First-principles data

| crystal | space group | system | theory | remark | result |
|---|---|---|---|---|---|
| cubic YB6 (yttrium hexaboride) | Pm-3m | Bi replacing Y, 1 in 8 | DFT (LDA) | - | average DOS within approximately ±0.4 eV of the Fermi level 0.189 states/eV per atom |
| cubic IrSn2 | Fm-3m | - | SOGGA | - | average DOS within approximately ±0.4 eV of the Fermi level 0.439 states/eV per atom |
| trigonal Mg2C (dimagnesium carbide) | P-3m1 | - | DFT-r2SCAN | - | average DOS within approximately ±0.4 eV of the Fermi level 0.293 states/eV per atom |
| triclinic TaWS3Se | P1 | P replacing Se (next to 2 Ta and 1 W), 1 in 4 | HISS | - | average DOS within approximately ±0.4 eV of the Fermi level 0.251 states/eV per atom |
| hexagonal CaZnGe | P63/mmc | - | DFT (LDA) | - | average DOS within approximately ±0.4 eV of the Fermi level 0.251 states/eV per atom |
| Heusler HfCu2Al | Fm-3m | Ag substituting for Cu, 1 in 16 | SOGGA | - | average DOS within approximately ±0.4 eV of the Fermi level 0.296 states/eV per atom |
| monoclinic ordered Sn0.4Si0.6 | Cm | neutral interstitial H, 30-atom cell | DFT-PBEsol | - | average DOS within approximately ±0.4 eV of the Fermi level 0.139 states/eV per atom |
| monoclinic CrWN2 | Cm | P replacing N (site 2 of 2), 1 in 16 | DFT-r2SCAN | - | average DOS within approximately ±0.4 eV of the Fermi level 0.368 states/eV per atom; spin polarization around the Fermi energy 6.31 %; net spin magnetization integrated over the cell 0.803 Bohr magnetons; largest local magnetic moment (spin contribution) 2.905 Bohr magnetons |
| La2ScPt4Ga3 | P-4m2 | neutral Pt vacancy (site 3 of 3), 30-atom cell | HISS | - | average DOS within approximately ±0.4 eV of the Fermi level 0.525 states/eV per atom |
| orthorhombic ordered Hf0.25Zr0.5Ti0.25Si2 | Amm2 | Nb replacing Zr, 1 in 8 | DFT-PBEsol | - | average DOS within approximately ±0.4 eV of the Fermi level 0.296 states/eV per atom |
| Sr2Zn4AlGe3 | P-4m2 | neutral Zn vacancy (site 1 of 3), 30-atom cell | DFT-PBEsol | - | average DOS within approximately ±0.4 eV of the Fermi level 0.286 states/eV per atom |
| tetragonal Nb3Si2 | P4/mbm | Mn replacing Si, 1 in 12 | DFT-HSE06 | - | average DOS within approximately ±0.4 eV of the Fermi level 0.422 states/eV per atom; spin polarization around the Fermi energy -11.74 %; net spin magnetization integrated over the cell 3.294 Bohr magnetons; largest local magnetic moment (spin contribution) 3.805 Bohr magnetons |
| orthorhombic ordered Hf1.5Ti0.5VSi2Ge | Pmm2 | - | DFT-PBEsol | - | average DOS within approximately ±0.4 eV of the Fermi level 0.731 states/eV per atom; highest Γ-point phonon frequency of the simulation cell 368.4 cm^-1 |
| monoclinic ordered Sn0.6Ge0.4 | Cm | neutral Sn vacancy (site 2 of 6), 30-atom cell | DFT-HSE06 | - | average DOS within approximately ±0.4 eV of the Fermi level 0.229 states/eV per atom |
| orthorhombic MnFeGa12 | Amm2 | Zn replacing Ga (next to 1 Fe and 10 Ga), 1 in 24 | DFT-r2SCAN | doubtful: the cells may differ in a second way, such as a distortion that only some of them made, so their differences needn't come from the stated change | average DOS within approximately ±0.4 eV of the Fermi level 0.298 states/eV per atom |
| cubic PdIn | Pm-3m | Rh replacing In, 25% Rh | MS0 | - | average DOS within approximately ±0.4 eV of the Fermi level 0.627 states/eV per atom |
| hexagonal Ti6CuTeSe | P-6 | - | DFT (LDA) | - | average DOS within approximately ±0.4 eV of the Fermi level 0.898 states/eV per atom |
| tetragonal BaGa3Al4 | P4/mmm | neutral Ga vacancy (8-fold site), 32-atom cell | DFT-PBEsol | doubtful | average DOS within approximately ±0.4 eV of the Fermi level 0.258 states/eV per atom |
| K2NaCdF6 | I4/m | neutral H interstitial, 30-atom cell | DFT (LDA) | doubtful: the average over energy may be far from the value at the Fermi level itself, and can even change the other way | average DOS within approximately ±0.4 eV of the Fermi level 0.445 states/eV per atom |
| orthorhombic Sr2PdSn3 | Fmmm | Eu replacing Sr (next to 2 Pd and 10 Sn), 25% Eu | DFT-PBEsol | - | average DOS within approximately ±0.4 eV of the Fermi level 0.958 states/eV per atom; spin polarization around the Fermi energy 53.37 %; net spin magnetization integrated over the cell 6.913 Bohr magnetons; largest local magnetic moment (spin contribution) 6.831 Bohr magnetons |
| Nb2Ru2Al | C2/m | - | DFT-HSE06 | - | average DOS within approximately ±0.4 eV of the Fermi level 0.500 states/eV per atom |
| ScZrFeSiGe | Cm | - | MS0 | - | average DOS within approximately ±0.4 eV of the Fermi level 0.608 states/eV per atom |
| hexagonal Ta3AlC2 | P63/mmc | In replacing Ta (3-fold site), 1 in 24 | DFT-HSE06 | - | average DOS within approximately ±0.4 eV of the Fermi level 0.194 states/eV per atom |
| Pd5Au2Cu | I4/mmm | - | DFT-PBEsol | - | average DOS within approximately ±0.4 eV of the Fermi level 1.100 states/eV per atom |